| formula | symmetry | case | functional | remark | result |
|---|---|---|---|---|---|
| BiLaCa2O6 | #148 | - | MACE-MPA-0+D3(BJ) (machine-learned potential) | - | K0 110 GPa |
| Cu4SrSb4 | #87 | lattice parameters set to SrAu4Sb4 values | GAM | - | density of states within about 0.2 eV of the Fermi energy 0.418 states/eV per atom |
| Ca4Ni4Si3Ge | R3 | +4.5% biaxial strain in the (0001) plane, other dimensions held | OFR2 | - | density of states within about 0.4 eV of the Fermi energy 0.421 states/eV per atom |
| InCsTe2 | #40 | - | TPSS | - | hole effective mass mh* harmonically averaged over directions 0.630 m_0 |
| InTe2 | #164 | - | MACE-MPA-0 (machine-learned potential) | - | average volume per atom 30.8 Å3/atom |
| Ni4Co | #87 | - | LDA | - | E_f 0.00 eV/atom |
| SnAl2ZnO6 | #146 | - | MACE-MPA-0 (machine-learned potential) | - | elastic stiffness constant C44 70.73 GPa; VRH Poisson's ratio 0.299; isotropic aggregate VP 7.363 km s⁻¹; transverse acoustic velocity vT in polycrystalline form 3.942 km s⁻¹; θD^el 605.9 K |
| Zr2SOH2Br2 | #6 | - | LDA | - | computed lowest direct bandgap 2.512 eV |
| Ni2FeTi | #139 | lattice parameters set to TiFePt2 values | optB86b-vdW | doubtful | density of states within about 0.2 eV of the Fermi energy 0.913 states/eV per atom; mean Fermi speed 2.775 10⁵ m/s; spin polarization ratio near the Fermi energy -54.11 %; max. atomic spin moment ms 2.516 μB |
| GeS2 | P42/nmc | at 1 GPa | rVV10 | - | me* 0.18 m_0 |
| CdGeCl6 | #148 | - | optB88-vdW | - | average volume per atom 23.4 Å3/atom |
| Ni3MnSc2 | #65 | under uniaxial strain of +0.8% in the [001] direction | PBEsol | - | net magnetization 0.66 μB/atom |